Simulation summary

Crystal  Symmetry  Method  Result  expt.
Be<sub>3</sub>Zn<sub>2</sub>MgS<sub>6</sub>  Pc  DFT-r2SCAN  density-of-states mass of the electrons 0.74 mₑ; density-of-states mass of the holes 1.42 mₑ; electrons' least distance to the next band, among the states near their edge 0.23 eV; electron mass in the lightest direction 0.28 mₑ; electron mass in the heaviest direction 1.41 mₑ; distance from the electrons' edge to the other spin's 0.00 eV  -
arsenious sulfide  Ia-3  r2SCAN+rVV10, without spin-orbit coupling, at 300 K  density-of-states mass of the electrons 1.91 mₑ; density-of-states mass of the holes 12.62 mₑ  -
gallium chloride  Cmce  DFT-r2SCAN  density-of-states mass of the electrons 0.66 mₑ; density-of-states mass of the holes 7.47 mₑ; electrons' least distance to the next band, among the states near their edge 0.46 eV; electron mass in the lightest direction 0.63 mₑ; electron mass in the heaviest direction 0.73 mₑ; distance from the electrons' edge to the other spin's 0.00 eV  -
Zn<sub>2</sub>LiBS<sub>4</sub>  Pmc2<sub>1</sub>  a calculation of effective masses (r2SCAN on HSE06's structure, without spin-orbit coupling)  density-of-states mass of the electrons 0.58 mₑ; density-of-states mass of the holes 1.62 mₑ; mean hole mass 1.18 mₑ; electrons' least distance to the next band, among the states near their edge 0.00 eV; electron mass in the lightest direction 0.43 mₑ; electron mass in the heaviest direction 0.66 mₑ  -
9R-carborundum  -  DFT-r2SCAN  density-of-states mass of the electrons 0.94 mₑ; density-of-states mass of the holes 2.14 mₑ; electrons' least distance to the next band, among the states near their edge 1.03 eV; electron mass in the lightest direction 0.33 mₑ; electron mass in the heaviest direction 0.50 mₑ; distance from the electrons' edge to the other spin's 0.00 eV  SiC (phase not stated): electron mass = 0.6 m_e
GaLi<sub>2</sub>BS<sub>4</sub>  Pc  a calculation of effective masses (r2SCAN on HSE06's structure, without spin-orbit coupling)  density-of-states mass of the electrons 0.77 mₑ; density-of-states mass of the holes 1.95 mₑ; mean hole mass 1.48 mₑ; electrons' least distance to the next band, among the states near their edge 0.22 eV; electron mass in the lightest direction 0.58 mₑ; electron mass in the heaviest direction 0.99 mₑ  -
Al<sub>2</sub>GaLiO<sub>2</sub>N<sub>2</sub>  P-4m2  a calculation of effective masses (r2SCAN on HSE06's structure, without spin-orbit coupling)  density-of-states mass of the electrons 0.36 mₑ; density-of-states mass of the holes 9.69 mₑ; mean hole mass 1.30 mₑ; electrons' least distance to the next band, among the states near their edge 1.12 eV; electron mass in the lightest direction 0.33 mₑ; electron mass in the heaviest direction 0.43 mₑ  -
SnGeSiO<sub>6</sub>  P4<sub>2</sub>nm  a calculation of effective masses (r2SCAN on HSE06's structure, without spin-orbit coupling)  density-of-states mass of the electrons 0.30 mₑ; density-of-states mass of the holes 1.46 mₑ; mean hole mass 1.49 mₑ; electrons' least distance to the next band, among the states near their edge 2.20 eV; electron mass in the lightest direction 0.27 mₑ; electron mass in the heaviest direction 0.33 mₑ  -